First-principles data

According to r2SCAN, Sr4Ca4Mg3Ag in P1 (at 2 GPa) (remark: doubtful: the cells may differ in a second way, such as a distortion that only some of them made, so their differences needn't come from the stated change) has a volume of 35.1 Å³/atom. At the LDA level, CuMoO4 (copper molybdate) in P4/nbm, #125 shows a density of states within about 0.4 eV of the Fermi energy of 0.943 states/eV per atom and a largest local magnetic moment (spin contribution) of 0.000 μ_B. At the r²SCAN+D3(BJ) level, C2H2N6O4 in P21/c, #14 (pressurized to 4 GPa) (remark: doubtful) shows a CBM effective mass of 5.17 m_0. At the PET-OMAD-S (machine-learned potential) level, GaSb in Pa-3 shows an empirically estimated Vickers hardness of 3.782 GPa, a polycrystalline longitudinal elastic wave velocity vl of 3.626 km/s, a transverse elastic wave velocity in the polycrystal of 2.025 km/s and a Debye temperature ΘD from the average sound velocity of 226.5 K. As measured, GaSb (F-43m) has a longitudinal speed of sound of 4.3 km/s, a transverse speed of sound of 2.52 km/s and a Debye temperature of 265 K. As measured, GaSb (sphalerite, F-43m) has a Knoop hardness of 4.48 GPa (varies by 0.27 GPa with indenter orientation). According to r2SCAN, Sn2Pb3STe4 in C2/m, #12 has a volume of 32.1 Å³/atom. At the PBEsol level, Hf3ZrC2S2 in P-3m1, #164 shows a volume of 14.6 Å³/atom. At the rev-vdW-DF2 level, In2GaSb3 in C2/m, #12 (atomic ordering with Immm symmetry) shows a density of states within about 0.4 eV of the Fermi energy of 0.586 states/eV per atom. At the r2SCAN level, PbHgSeTe in P3m1, #156 (in the CdHgSeTe lattice) shows an average nearest-neighbor distance of 2.785 Å and a mean bond length between the Pb site and its 4 nearest neighbours of 2.978 Å. According to vdW-DF-cx, RbHg2AlTe4 in I222 has a CBM effective mass of 0.22 m_0. At the PBEsol level, Li2CdSiTe4 in I-42m, #121 (uniaxial strain ε = -1.5% along [001]) shows an energy relative to the unstrained structure of 0.434 meV per atom and a tension-positive uniaxial stress of -0.307 GPa. According to PET-OMat-S (machine-learned potential), V3Ta5 in P4/mmm, #123 (biaxial ε∥ = +1%, (001) plane) has a volume of 16.6 Å³/atom. According to LDA, C4H3F2N in Pbca, #61 (pressurized to 2 GPa) has a CBM effective mass of 0.58 m_0. According to PET-OMat-S (machine-learned potential), Sc3UCo6Ge2 in P3m1, #156 (biaxial ε∥ = +1%, (0001) plane) has a volume of 14.5 Å³/atom. At the PBEsol level, BAl3Sb2As2 in Cmm2, #35 shows a density of states within about 0.2 eV of the Fermi energy of 0.029 states/eV per atom. According to r²SCAN+SOC, ScPt6Ga in P4/mmm, #123 has an enthalpy of formation of -0.77 eV/atom. According to LDA, SbS2 in C2/m, #12 has a volume of 23.6 Å³/atom.